## 21R-carborundum, +6.75% shear strain between [11-20] and [1-100]
GFN1-xTB (tight binding) results
calculated direct band gap: 2.822 eV
experiment: unstrained SiC (3C, F-43m): smallest direct gap 6.0 eV (298 K)

## InP3O9 in Cc, +0.8% biaxial strain in the (001) plane
PBE results
calculated direct band gap: 4.312 eV

## magnesium metasilicate (MgSiO3) in #12
PBE0@PBE results
calculated direct band gap: 7.329 eV
experiment: MgSiO3 (enstatite, Pbca): band gap 8.8 eV (300 K, normal-incidence specular reflectance)

## YScCl6 in #146
PBE+D3(BJ) results
calculated direct band gap: 4.081 eV